{"compound": "Sr3Rh6Bi5", "space_group": "Pmmn, No. 59", "method": "r²SCAN", "dNN(Rh–Bi) [Å]": 2.68, "minimum Rh–Rh interatomic distance [Å]": 2.72, "dNN(Sr–Rh) [Å]": 3.27, "dNN(Sr–Bi) [Å]": 3.37}
{"compound": "TiFe6Sn6", "space_group": "P6/mmm, No. 191", "method": "r²SCAN", "minimum Fe–Fe interatomic distance [Å]": 2.66, "dNN(Fe–Sn) [Å]": 2.69, "dNN(Ti–Sn) [Å]": 2.85}
{"compound": "Ca3Ga3Al", "space_group": "C2/m, No. 12", "method": "r²SCAN", "minimum Ga–Ga interatomic distance [Å]": 2.55, "dNN(Ga–Al) [Å]": 2.63, "dNN(Ca–Ga) [Å]": 3.13}
{"compound": "MgMnPt6", "space_group": "P4/mmm", "method": "r²SCAN", "dNN(Mn–Pt) [Å]": 2.76, "minimum Pt–Pt interatomic distance [Å]": 2.76, "dNN(Mg–Pt) [Å]": 2.77}
{"compound": "Ca10Pt7Si3", "space_group": "P63/mcm", "method": "r²SCAN", "dNN(Pt–Si) [Å]": 2.37, "dNN(Ca–Pt) [Å]": 2.92, "dNN(Ca–Si) [Å]": 3.11}
{"compound": "Rh2PdCu9", "space_group": "P4/mmm, No. 123", "method": "r²SCAN", "minimum Cu–Cu interatomic distance [Å]": 2.57, "dNN(Pd–Cu) [Å]": 2.58, "dNN(Rh–Cu) [Å]": 2.58}
{"compound": "RbLiHfSe3", "space_group": "P21/m, No. 11", "method": "r²SCAN+rVV10", "dNN(Li–Se) [Å]": 2.48, "dNN(Hf–Se) [Å]": 2.58, "dNN(Rb–Se) [Å]": 3.40}
{"compound": "Fr2TaSCl5", "space_group": "I4mm, No. 107", "method": "r²SCAN+rVV10", "dNN(Ta–S) [Å]": 2.20, "dNN(Ta–Cl) [Å]": 2.41, "dNN(Fr–S) [Å]": 3.64}